First-principles data

[PET-OMAD-S (machine-learned potential)] Sc₂Pb₂CP₂ (space group P6̄m2): volume = 21.6 Å³ per atom
[PBE+rVV10L] Ba2TiTaO6 (space group P4/mmm), -3% biaxial strain in the (001) plane: volume = 13.0 Å³ per atom
[SevenNet-0 (machine-learned potential)] Sn2GeSiO8 (space group C2), +0.75% biaxial strain in the (100) plane: volume = 17.8 Å³ per atom
[PBE] ordered Hf₀.₂₅Ti₀.₇₅O₂ (space group Cmmm), +3% biaxial strain parallel to (010): volume = 11.7 Å³ per atom
[PBEsol] Cs₂Au₂Zr₂PN₃ (space group Fmm2): volume = 26.3 Å³ per atom
[PBEsol] ordered MnSe₀.₅Te₀.₅ (space group R3m), AFM stacking of FM (101̄0) layers: volume = 25.4 Å³ per atom
[PBEsol] ordered Mo₀.₅W₀.₅O₃ (space group P4mm): volume = 13.9 Å³ per atom
[PBEsol] KAu₂BN₂ (space group I4/mmm): volume = 15.0 Å³ per atom
[r²SCAN+D3(BJ)] HfNbCN (space group P2₁/m): volume = 11.4 Å³ per atom
[PBE] CuSnZn₂O₄ (space group C2/m), +0.75% biaxial strain parallel to (001): volume = 13.4 Å³ per atom
[PBE] KCo₄Ge₂ (space group I4/mcm): volume = 15.4 Å³ per atom
[PET-OMAD-S (machine-learned potential)] TiTaNbRu₃ (space group Pmm2), -0.75% biaxial strain parallel to (001): volume = 15.0 Å³ per atom